DFT results

tetragonal Hg₃BeTe₄ [#121] by r2SCAN+rVV10 => modulus of rigidity 17.8 GPa, E 47.4 GPa, Poisson's ratio ν 0.33, ρ 7.50 g/cm^3, B 47.2 GPa, A_U 0.82
monoclinic C₁₅H₁₅BrO₃ [#4] by r2SCAN+rVV10 => average Bader charge of C 0.19 e, average Bader charge of H 0.06 e, average Bader charge of O -1.19 e, average Bader charge of Br -0.05 e